Calculations on Ca2SnSe4 in Cmmm with r²SCAN+rVV10 yield an atomic volume of 28.2 Å³ per atom.
Calculations on Hf3Ti4TaN8 in R-3m with r²SCAN yield a ħω_p (intraband, unscreened) of 7.03 eV, a lowest plasmon energy of 15.53 eV, a LSPR quality factor −ε′/ε″ (λ = 633 nm) of 3.6, a solar absorptance of an opaque sample of 18 %, a VLT (10 nm film) of 59 % and a bandwidth of hyperbolic dispersion of 0.00 eV.
With r²SCAN, we obtain for LuGaTeO6 in P312 an atomic volume of 11.9 Å³ per atom.
Calculations on Rb2KSbSe4 in I-42m with r²SCAN+rVV10 yield a magnitude of e²qQ/h at the K site of 3.72 MHz, a highest-frequency K NQR line of 1.86 MHz, a V_zz(Sb) of -0.21 ×10²¹ V/m², a quadrupole asymmetry parameter for antimony of 0.00, a magnitude of e²qQ/h at the Sb site of 2.77 MHz and a highest-frequency Sb NQR line of 0.831 MHz.
Calculations on Sr3Pd2Cu4 in C2/m with r²SCAN yield a reflectance (λ = 450 nm) of 47 %, a reflectance (λ = 550 nm) of 46 %, a reflectance (λ = 633 nm) of 47 % and a reflectance (λ = 650 nm) of 47 %.
Calculations on RhIr2O6 in P321 with r²SCAN yield a total spin moment (SOC included) of 0.76 μB per formula unit.
With r²SCAN, we obtain for YMg9Cu2 in I4_1/amd a ħω_p (intraband, unscreened) of 3.71 eV, a minimum unscreened plasma energy over polarizations of 3.04 eV, a lowest plasmon energy of 11.16 eV, a LSPR quality factor −ε′/ε″ (λ = 633 nm) of 0.87, a solar absorptance of an opaque sample of 25 % and a VLT (10 nm film) of 23 %.
Calculations on HfPd7P2 in I4/mmm with r²SCAN yield a worst-axis ρ_0λ of 34.5 ×10⁻¹⁶ Ω m².
With r²SCAN, we obtain for CaIrGaAl3 in Pmma a V_zz(Ca) of -2.72 ×10²¹ V/m², a quadrupole asymmetry parameter for calcium of 0.82, a magnitude of e²qQ/h at the Ca site of 2.68 MHz, a highest-frequency Ca NQR line of 0.534 MHz, a V_zz(Ga) of 1.73 ×10²¹ V/m² and a quadrupole asymmetry parameter for gallium of 0.53.
With r²SCAN+rVV10, we obtain for SrLaPd2Sb2 in P-3m1 a plasma frequency of 3.41 eV, a root mean square (RMS) electron velocity on the Fermi surface of 6.67 ×10⁵ m/s, a ρ_0λ product of 29.3 ×10⁻¹⁶ Ω m², a lowest Drude plasma frequency of 0.54 eV, a maximum plasma frequency of 4.15 eV and a ρλ product along the best axis of 19.7 ×10⁻¹⁶ Ω m².
Calculations on La4Ni2Ga5 in P2/m with r²SCAN yield an atomic volume of 23.5 Å³ per atom.
Calculations on Ni2IrPdAl4 in R-3m with r²SCAN yield an elastic constant C11 of 317 GPa, an elastic constant C12 of 140 GPa, an elastic constant C13 of 114 GPa, an elastic constant C33 of 333 GPa, an elastic constant C44 of 64.9 GPa and an elastic constant C14 of -35.3 GPa.